With r²SCAN, we obtain for an Al3Ni2(10-10) slab in P-3m1 (D513 structure, 17.3 Å slab, cut between atomic planes 1.16 Å apart, with Al outermost on one side and Ni and Al on the other, reconstructed in a cell of 6.30 × 6.30 Å at 101°, on the side cut with Ni and Al outermost, for the Al atom 0.99 Å below the outermost atom) a Bader charge of 1.62 e and a shortest Al-Ni distance of 2.373 Å.